Simulation summary

According to r2SCAN meta-GGA, Se substituting for O in monoclinic HfO2 (space group P21/c, No. 14) (on the O site with 3 Hf neighbours at a mean 2.08 Å, net spin 0 μB at charge +4 and 1 μB at charge +3, in a metastable form at charge +4) (remark: it has rearranged away from the named sites; one charge is never the lowest (negative U); such energies were too low in their lab check) has a vertical photoluminescence energy for electron capture at charge +4 of 1.87 eV.

At the HISS level, a Si antisite on the N site in β-Si3N4 (on the N site with 3 Si neighbours at a mean 1.74 Å, net spin 1 μB at charge 0 and 0 μB at charge -1, in a metastable form at charge 0) (remark: one charge is never the lowest (negative U); such values missed their lab check) shows a vertical photoluminescence energy for electron capture at charge 0 of 2.28 eV, a vertical optical transition energy for electron ionization at q = -1 of 4.50 eV, a classical (Franck-Condon) emission energy for radiative hole capture at charge -1 of 2.12 eV and a vertical photoionization energy for hole emission from charge state 0 of 4.35 eV.